Simulation summary

AgTa2 in No. 164 was studied in BLYP, where its volume equals 18.9 Å³ per atom.

Hf2SrBaO6 in No. 123 (+2% uniaxial deformation along [110]) was studied in DFT (PBEsol), where its volume equals 14.2 Å³ per atom.

Within DFT (PBEsol), Hg2TeS in No. 166 is found to have a volume of 23.7 Å³ per atom.

Within DFT (PBEsol), CGeSi in P3m1 is found to have a volume of 14.0 Å³ per atom.